* Zr3In2Al in P4/mmm, (110) surface, 8.7 Å film: BEEF-vdW electron work function 4.01 eV
* Ga$_{2}$TeSe in P$\bar{1}$, point defect Ge$_\text{Ga}$ (site 3 of 4), 1 out of 16: rVV10 calculated HOMO-LUMO gap 0.000 eV
* SmBi$_{2}$O$_{4}$Br in P4/mmm, neutral point defect V$_\text{Sm}$, 32-atom simulation cell, with respect to the elemental phases: DFT-PBEsol defect formation enthalpy ΔH$_{f}$ 10.97 eV
* LuTi$_{2}$Ir$_{2}$ intermetallic in Fmmm: DFT-PBEsol a 5.884 Å, b-axis length 5.890 Å, lattice constant c 10.66 Å, theoretical density 11.78 g/cm^3, average distance from each atom to its closest neighbor 2.648 Å, mean interatomic distance between lutetium and its 16 nearest neighbouring atoms 3.292 Å
* magnesium gallium arsenide (MgGaAs) in C2, (100) surface plane, 11.1 Å thick: DFT-HSE06 calculated band-gap energy 0.46 eV
* ZrTiMoCu intermetallic in F$\bar{4}$3m: DFT-r2SCAN density of electronic states g(E) within roughly 0.4 eV on either side of the Fermi level 0.739 states/eV per atom
* YZr5N6 in C2/m, neutral Zr vacancy (site 3 of 3), 36-atom cell, from the pure elements: DFT-r2SCAN defect formation enthalpy ΔH$_{f}$ 2.93 eV
* Zr3Co4Ge4 in C2/m, Fe substituting for Co, 1 in 12: DFT-r2SCAN substitutional energy -0.33 eV
* CoFCl in P2$_{1}$/m, ultrathin sheet, 2L: r2SCAN+rVV10 (remark: doubtful) electron band mass 6.80 m0
* cubic tin(IV) oxide in Pa$\bar{3}$, point defect Zn$_\text{Sn}$, 1 out of 16: DFT-HSE06 calculated largest spacing between adjacent energy levels near the Fermi level 1.909 eV, calculated HOMO-LUMO gap 0.561 eV, net spin magnetization integrated over the cell 2 μB, maximum local spin moment 0.240 μB; vs experiment: undoped SnO2 (P42/mnm): band gap = 3.5 eV (approximate)
* platinum palladium germanide (PtPd$_{2}$Ge$_{4}$) in R$\bar{3}$m: GAM density of electronic states g(E) within roughly 0.2 eV on either side of the Fermi level 0.375 states/eV per atom
* InAl$_{3}$As$_{2}$Sb$_{2}$ in R3m, neutral point defect V$_\text{Sb}$ (site 2 of 2), 32-atom simulation cell, with respect to the elemental phases: AM05 (remark: doubtful: it includes the strain energy of another functional's geometry) defect formation enthalpy ΔH$_{f}$ 3.32 eV
* scandium indium nitride (ScInN$_{2}$) in Pmma, (100) surface plane, 11.3 Å thick: LAK VBM depth below vacuum 3.95 eV
* Fe$_{3}$In intermetallic in P6$_{3}$/mmc: DFT-PBEsol volume per atom 13.3 A^3/atom
* Cd$_{5}$S$_{2}$Se$_{3}$ in R3m: PET-MAD-S 1.6+D3(BJ) (machine-learned potential) volume per atom 26.9 A^3/atom
* Pt7Ag5 in C2/m, (001) surface, 20.6 Å film: r2SCAN+SOC density of electronic states g(E) within roughly 0.2 eV on either side of the Fermi level 0.604 states/eV per atom